Calculated properties

HISS gives InGa2N2As (P3m1, no. 156) a mean density of states in a window of roughly ±0.2 eV centred on E_F of 0.052 states/eV per atom.
DFT (PBEsol) predicts that SrZn5 (P6/mmm, no. 191) has a mean density of states in a window of roughly ±0.2 eV centred on E_F of 0.374 states/eV per atom.